Computed values

AgZnF$_{3}$ (#62) by HSE06 hybrid DFT => magnetic moment 0.00 μB/atom
Hf$_{3}$MoN$_{4}$ (#221) by r2SCAN meta-GGA => magnetic moment 0.20 μB/atom
HfPt6Ag (R3m) by r2SCAN meta-GGA => magnetic moment 0.00 μB/atom
KY2Bi20Cu12O24Se10 (Pmm2) by r2SCAN+rVV10 (remark: the magnetic order is undecided) => magnetic moment 0.01 μB/atom
Cr$_{2}$Zr$_{2}$SnO$_{12}$ (#60) by r2SCAN meta-GGA => magnetic moment 0.00 μB/atom
AgBiCu$_{15}$Ga$_{8}$Al$_{7}$Te$_{32}$ (#81) by HSEsol => magnetic moment 0.00 μB/atom
Cu$_{28}$Zn$_{12}$Ga$_{11}$ (#160) by r2SCAN meta-GGA => magnetic moment 0.00 μB/atom
CaAg3F6 (Cmmm) by r2SCAN meta-GGA (remark: the magnetic order is undecided) => magnetic moment 0.00 μB/atom
Lu3YO6 (Ia-3) by r2SCAN meta-GGA => magnetic moment 0.00 μB/atom
Ga$_{6}$GeIO$_{13}$F$_{3}$ (#8) by optB86b-vdW => magnetic moment 0.00 μB/atom
CsRu$_{2}$O$_{6}$ (#227) by r2SCAN meta-GGA => magnetic moment 0.00 μB/atom
Cs$_{3}$Ag$_{3}$Sb$_{2}$ (#166) by r2SCAN+rVV10 => magnetic moment 0.00 μB/atom
Cu$_{12}$Hg$_{5}$InSn$_{5}$BTe$_{24}$ (#1) by HSEsol => magnetic moment 0.00 μB/atom
Mg$_{7}$Be$_{15}$In$_{2}$Te$_{24}$ (#1) by r2SCAN meta-GGA => magnetic moment 0.00 μB/atom
BaLa8 (C2/m) by r2SCAN+rVV10 (remark: the magnetic order is undecided) => magnetic moment 0.00 μB/atom
PdSc$_{32}$Se$_{32}$S$_{15}$ (#8) by r2SCANh => magnetic moment 0.00 μB/atom